First-principles data

## Au6Zn5Al (space group C2/m)
r²SCAN results
ε2^inter(3 eV): 9.3
ε2^inter(5 eV): 3.3

## iron iridium bromide (Fe2IrBr8) (space group Cm, no. 8)
r2SCAN+U+rVV10 results
magnetic moment: 0.00 μB per atom

## intermetallic Zr2Mn3Ru (space group P6_3/mmc, no. 194)
r²SCAN results
maximum spin moment within an atomic sphere: 3.20 μB
total energy of the lowest non-AM ordering minus that of the lowest AM ordering: -24 meV per magnetic atom

## Ca2AlVO5 (space group Cm)
r2SCAN+U results
separation of the two highest valence bands in the VBM spin channel: 0.12 eV

## NH4BC4N4 (space group I4_1/a, no. 88)
r2SCAN+rVV10 results
ab-plane hole mass: 7.4 m0
effective mass of holes in the c direction: 28 m0

## zirconium platinum nitride (Zr4PtN2) (space group Cmcm, no. 63)
r²SCAN results
L* value: 76
CIE 1976 a* coordinate: 0.00
CIE b*: 7
C*: 7

## intermetallic NiBi2 (space group C2/m, no. 12)
r²SCAN results
optical dielectric constant (real part, 633 nm): -1.9
absorptive part ε2 of the complex permittivity for 633 nm light: 27

## intermetallic La6RuAg5 (space group Cmmm, no. 65)
r²SCAN results
formation energy: -0.26 eV per atom

## BaAg2SiTeS3 (space group P1)
r2SCAN+rVV10 results
barycentre of the filled part of the Te 5s band referenced to the valence band edge Ev: -11.52 eV
5p-projected electron count per Te site in the occupied bands: 4.7
barycentre of the filled part of the Te 5p band referenced to the valence band edge Ev: -2.98 eV
3p-projected electron count per S site in the occupied bands: 4.9
barycentre of the filled part of the S 3p band referenced to the valence band edge Ev: -3.79 eV

## potassium sodium neptunium oxide (K3NaNp2O9) (space group P-3m1, no. 164)
r2SCAN shifted to the HSE06 gap + SOC results
real part of the refractive index at 589 nm with the electric field perpendicular to c: 2.15
real part of the refractive index for E ∥ c at 589 nm: 2.17

## intermetallic BaAu2In2 (space group C2/m, no. 12)
r²SCAN results
5p-projected electron count per Ba site in the occupied bands: 6.0
occupied Ba 5p band centre relative to EF: -13.99 eV
5d-projected electron count per Au site in the occupied bands: 9.7
occupied Au 5d band centre relative to EF: -4.69 eV
5s-projected electron count per In site in the occupied bands: 1.4
occupied In 5s band centre relative to EF: -5.50 eV

## yttrium platinum oxide (YPt2O4) (space group I4_1/a, no. 88)
r²SCAN results
shortest Pt–O distance: 2.01 angstrom
shortest Y–O distance: 2.31 angstrom

## intermetallic La3Pd2Ga9 (space group Immm, no. 71)
r²SCAN results
reflectivity at 450 nm: 55 %
reflectivity at 550 nm: 62 %
reflectivity at 633 nm: 61 %
reflectivity at 650 nm: 61 %

## intermetallic Sr3Pd2Pt2Ga4 (space group P-3m1, no. 164)
r²SCAN results
free-carrier plasma frequency: 5.12 eV
vF,rms: 6.75 ×10⁵ m/s
resistivity–mean free path product (ρλ): 14.0 ×10⁻¹⁶ Ω m²
smallest principal plasma frequency: 3.97 eV
largest principal plasma frequency: 5.60 eV
ρλ along the most favorable axis: 11.7 ×10⁻¹⁶ Ω m²

## CaY2Au4In (space group R-3m)
r²SCAN results
reflectivity at 450 nm: 51 %
reflectivity at 550 nm: 59 %
reflectivity at 633 nm: 62 %
reflectivity at 650 nm: 63 %

## C11H14N2O5 (space group P2_1, no. 4)
r2SCAN+rVV10 results
electron effective mass along a: 1.7 m0
me* along b: 3.4 m0